Computed values

Crystal  System  Functional  Remark  ε(+1/0) − E_VBM, a-Si₃N₄ [eV]  ε(0/-1) − E_VBM, a-Si₃N₄ [eV]  ε(-1/-3) − E_VBM, a-Si₃N₄ [eV]
extra N atom at an interstitial site near the SiO₂/Si₃N₄ interface  in a-Si₃N₄, 3.1 Å from interface 1, nearest neighbours 1 N + 2 Si (q = +1) and 3 Si (q = -3)  HISS  one site in one model; the same calculation in HSE06 missed its lab check  1.21  2.04  3.90